Simulation summary

## α-Al2O3 (0001), clean surface, reaction AlCl3* + THF(g) → AlCl3(THF)* at a top Al atom (originally bonded to 3 O), in-plane supercell area: 1.37 nm2
HSE06-D3(BJ)//r2SCAN+rVV10 results
remark: not checked against measurements; a state may be metastable
reaction energy of the ligand's uptake: 1.32 eV

## amorphous InGaZnO4 with a surface OH density of 6.9 nm⁻², band of the rock of CH3 bonded to C (mixed with the O-C stretch of CH2 bonded to C and O; C-C stretch of CH3 bonded to C; the 2nd highest in wavenumber of 3 such; 3 modes per cell) at the reacting site after the step O-H* + Si(OEt)4 → O-Si(OEt)3* + EtOH, slab model with a cell area of 1.2 nm²
DFT (PBEsol) results
remark: not checked against measurements; one small patch, and a learned potential made the glass; the product may have lower forms; rough, from few k-points
in-plane infrared intensity I_x + I_y per cell: 300 km/mol

## bare MgO(100) surface, C atom (bonded to 3 H and C; one of 8 alike) of intact adsorbed Ti(OiPr)4, areal coverage of 0.57 per square nanometer
r2SCAN+rVV10 results
carbon–hydrogen bond length: 1.09 Å
bond length d(C-C): 1.52 Å
height h above the top non-H atom of the adsorbate-free slab: 4.0 Å

## amorphous In-Zn oxide (In:Zn = 5:1), O atom (bonded to 4 In; 2.83 Å from the defect) at interstitial H (charge -1; as H on metal; nearest metals In at 1.9 Å, In at 2.0 Å, In at 2.9 Å, In at 3.1 Å and In at 3.3 Å)
LAK on r2SCAN geometries results
remark: such values missed their lab check; a learned potential made the glass; usually not the lowest form at this charge; includes a lasting rearrangement of the glass
¹⁷O C_Q: -1.92 MHz

## Bi at the Mo(110)/TiN(111) coincidence interface with Ti-terminated TiN, one solute per 0.98 nm² of interface, lattice-matched at 14:13 surface cells with a 0.8° twist, mismatch strain of 0.2% and -2.7% taken up by TiN
r2SCAN meta-GGA results
remark: not checked against measurements; an idealized interface, with no sites tried inside the TiN
solute segregation energy to the lowest-energy site from a substitutional site in bulk Mo (negative if bound): -1.21 eV

## ZrCl4 on the fully Si–OH terminated Si(111) surface, intact molecule, surface coverage 0.87 nm^-2
r2SCAN+rVV10 results
remark: an idealized termination; at best metastable, as a reacted form is lower in r2SCAN+rVV10
adsorption-induced vacuum level shift: 1.34 eV

## rearranged form of fluorinated wurtzite ZnO(10-10), with F, recoil ejection of O from the surface, outward normal impulse on the oxygen atom, bound to the surface via 4 zinc neighbors and recessed 1.75 Å from the highest atom, recoil energy 7.915 eV, one trajectory in a 1.34 nm² cell at 0 K
r2SCAN molecular dynamics results
strongest attractive force pulling the oxygen atom back towards the surface: 4.28 eV/Å
upward displacement of the O atom at maximum force: 1.51 Å
emission angle with respect to the normal at the moment the oxygen escapes the surface: 24 °
lateral kinetic energy of the O atom as it clears the surface: 0.07 eV
substrate kinetic energy as the oxygen atom escapes from the surface: 0.57 eV
maximum atomic displacement in the slab as the O atom clears the surface: 0.52 Å

## amorphous indium gallium zinc oxide with an atomic ratio of In:Ga:Zn = 1:4:1, Ga atom (neighbours O at 1.90, 1.95, 1.95 and 2.04 Å; H at 1.70 Å; nearest metal Zn at 2.84 Å; 1.7 Å from the defect) at an O vacancy holding one H (charge +1; as H on metal; the missing O was bonded to 1 In, 1 Ga and 1 Zn; nearest metals Ga at 2.1 Å, Zn at 2.1 Å, In at 2.7 Å, Ga at 2.7 Å and Zn at 3.1 Å)
r2SCAN meta-GGA results
remark: not checked against measurements; a learned potential made the glass; without the cell's charged background, about 0.2 eV higher per unit of positive charge; with the core hole its sign may differ
initial-state Ga 1s core-level binding energy shift relative to the Ga average in the defect-free film: 0.18 eV
initial-state contribution to the Ga 1s binding energy shift, referenced to the same atom with no defect present: 0.24 eV

## hydrolytic cleavage of the Ge–O bond in a Ge(OH)3-OSiH3 cluster representing the oxide of SiGe in water, 1 extra explicit H2O, pure water, associative mechanism
ωB97M-V/SMD//B3LYP-D4 results
remark: this method missed its lab check; in ωB97M-V/SMD it lies below a neighboring minimum, so is no barrier from that side
first transition-state free energy referenced to the reactants at infinite separation (germanium–oxygen bond formation, 25 °C): 30.2 kJ mol⁻¹

## ordered In0.75Al0.25As in P-43m, gold-for-indium substitution, alloy with ordered site occupancies
DD-RSH-CAM results
zero-phonon line for hole capture in charge state -1: 0.58 eV
E_rel (h⁺ capture at q = -1): 0.10 eV
peak photon energy emitted if hole capture by the -1 charge state is radiative: 0.48 eV
full width at half maximum of the emission band at 300 K for hole capture at charge -1: 0.17 eV

## abstraction reaction IrH(PF3)4 + H → Ir(PF3)4 + H2 in the gas phase
ωB97X-D3(BJ) results
molar reaction entropy Δ_rS at T = 298 K and p = 1 bar: 22.1 J/(mol K)
change in zero-point energy on reaction: 4.1 kJ mol⁻¹

## atomic F on the Al-terminated γ-TiAl(110) surface, indices of the four-atom cell, the most weakly bound atom of an adsorbed layer of 4.4 F atoms/nm² (3 per cell), with the others left on the surface, most stable site
rev-vdW-DF2 results
max. host atom displacement (combined effect of all F in the cell): 0.65 Å
substrate deformation energy per supercell caused by all its F atoms: 0.75 eV